| Compound | Symmetry | Theory | Calculated E_gap [eV] |
|---|---|---|---|
| tetragonal Cu₃InSe₄ | I4̄2m | DFT-HSE06 | 0.0 |
| tetragonal Zr₂MoGe₂ | P4/mbm | DFT-r2SCAN | 0.0 |